Computed values

crystal	case	functional	remark	log10 θeq of the intact molecule at 250 °C, neglecting reactions
amorphous Si₃N₄ with 4.3×10¹⁴ cm⁻² NH₂ and 4.3×10¹⁴ cm⁻² NH	dicarbonyl(cyclopentadienyl)cobalt adsorbed, 1.16 nm² supercell, gas pressure 10 Pa	transition-state theory on ωB97M-V//r²SCAN+rVV10	not checked against measurements; one patch of a glass that a learned potential made; the slab has a lower form	-6.4
amorphous SiO2 with 4.1 OH per nm²	RuO4 adsorbed on a full inhibitor layer of butylphosphonic acid (bound by BuPO3H2 + OH* → PC4H10O3* + H2O; 3.4 per nm²), 1.45 nm² cell, gas at 10 Pa	transition-state theory on r²SCAN+rVV10	not checked against measurements; one patch of a glass that a learned potential made; the slab has a lower form; with estimated vibrations	-6.4
a-Al₂O₃ with an OH site density of 7.2 sites/nm²	tetrakis(dimethylamido)hafnium adsorbed on a full inhibitor layer of bis(dimethylamino)dimethylsilane (bound by SiMe2(NMe2)2 + H* → SiC4H12N* + C2H7N; 1.8 per nm²), 1.11 nm² supercell, gas pressure 10 Pa	transition-state theory on r²SCAN+rVV10	not checked against measurements; one patch of a glass that a learned potential made; the slab has a lower form; with estimated vibrations	-9.9
clean (110) facet of W	Mo(CO)6 adsorbed on a full inhibitor layer of 2,2,6,6-tetramethyl-3,5-heptanedione (enol) (bound by Hthd → C11H19O2* + ½ H2; 1.3 per nm²), less one molecule per cell,, 1.48 nm² supercell, gas pressure 10 Pa	transition-state theory on rev-vdW-DF2//r²SCAN+rVV10	not checked against measurements; the adsorbed molecule has taken so much charge that it has all but reacted; with estimated vibrations	0.0